We ran rev-vdW-DF2 on ZrBr$_4$* on Al-terminated D0₂₃ (tI16) ZrAl$_3$(110) and found that its shortest adsorbate-surface Zr-Zr bond length is 3.06 Å, its nearest-neighbour Zr_ads–Al_surf distance is 3.16 Å, its nearest-neighbour Br_ads–Al_surf distance is 2.56 Å and its longest zirconium-bromine bond length in the adsorbate is 2.70 Å.